Computed values

crystal & theory & result \\
\hline
Si³⁺–Si³⁺–O jump of I in a-SiO2 with one V_O (entry 3, 2.32 Å Si–Si bond, 119° Si–O–Si angle) & HSE06 (CP2K, on relaxed structures) & formation energy (reference: atom in c-Si) -1.97 eV \\
Ga dopant occupying Si site 2 in layer 2 of an amorphous Ti0.50(Si,Ge)0.50 contact to Si0.5Ge0.5 (2 Ge and 2 Si nearest neighbors, sample 3) & HSE06 with spin–orbit coupling & energy change on segregation from the bulk -0.68 eV; electron barrier height shift 0.169 eV \\
Sb replacing Si at site 1, coordinated by 4 Ti and 3 Ge, in the amorphous layer of an a-Ti0.62(Si,Ge)0.38/Si0.5Ge0.5 contact (sample 3) & HSE06 with spin–orbit coupling & energy change on segregation from the bulk -0.77 eV; electron barrier height shift -0.059 eV \\
H jump around site 40 in a-SiO2 model E (path P→Si⁴⁺→O, P on one O site, Si-O-Si = 123°, 119°) & HSE & formation energy (reference: atom in c-Si) -3.14 eV; E_final − E_initial for the jump 1.87 eV; migration energy barrier 2.27 eV \\
boron impurity occupying silicon site 1 in plane 3, surrounded by 4 Si, at an amorphous Ti0.50Si0.50 contact on silicon (sample 5) & HSE06 with spin–orbit coupling & energy change on segregation from the bulk -1.29 eV; electron barrier height shift 0.460 eV \\
Al for Ge in plane 4 (site 4, with 2 Ge and 2 Si as neighbours) at a contact of amorphous Ti0.62(Si,Ge)0.38 on Si0.5Ge0.5, sample 2 & r²SCAN & volume expansion caused by the dopant 0.534 Å^3; residual energy (dopant removed) 0.00042 eV; magnitude of the residual volume change ΔV_res after dopant removal 0.24 Å^3 \\
O on Os–Ir–Os(0001) under +4% strain & r²SCAN (VASP, free layers: 3, k points: 12, layers: 6, spin orbit: False) & O adsorption energy at 1/4 ML coverage -3.31 eV; wavenumber of the perpendicular mode of adsorbed O at 1/4 ML 471 1/cm \\
Σ17(410) grain boundary in Ir, second form, with S in hole 1 and N for its roomy atom, in a 2-fold cell & r²SCAN & E_seg per defect -1.38 eV; grain boundary excess energy 1.33 J/m^2; excess volume per unit area 0.808 angstrom; specific GB resistivity γ 0.705 fΩ m² \\
Σ = 17 (410) boundary in copper & PET-MAD (a learned potential) & grain boundary excess energy 0.957 J/m^2; excess volume per unit area 0.257 angstrom \\
Ir Σ19(331) GB + O (interstitial, site 1) & HSE06 (our DFT code, on a learned potential's structure, mesh ang: 24) & E_seg per defect -2.41 eV; grain boundary excess energy -0.64 J/m^2 \\
Sb_Si at the a-Ti0.50Si0.50/Si contact (sample 7, plane 1, site 1, neighbours: 3 Ti, 3 Si) & r²SCAN & volume expansion caused by the dopant 10.7 Å^3; residual energy (dopant removed) 0.027 eV; magnitude of the residual volume change ΔV_res after dopant removal 2.9 Å^3 \\
CF2 insertion into H3Si-SiH3 & ωB97M-V (Psi4) & singlet–triplet separation of the inserting reagent 250.71 kJ/mol \\